Computed values

When Pt8CoMn2 [C2/m] is calculated with DFT (r2SCAN), the states at Fermi level with spin-orbit coupling is 0.71 per eV per atom and the cohesive energy with spin-orbit coupling is 5.07 eV/atom.
We ran r2SCAN+rVV10 on MgY4Te5 [I4/m] and found that its states at Fermi level with spin-orbit coupling is 0.49 per eV per atom.
When CuAgAu2 [I4/mmm] is calculated with DFT (r2SCAN), the states at Fermi level with spin-orbit coupling is 0.26 per eV per atom.
We ran DFT (r2SCAN) on TaNbIrPd [Pmmm] and found that its states at Fermi level with spin-orbit coupling is 0.70 per eV per atom.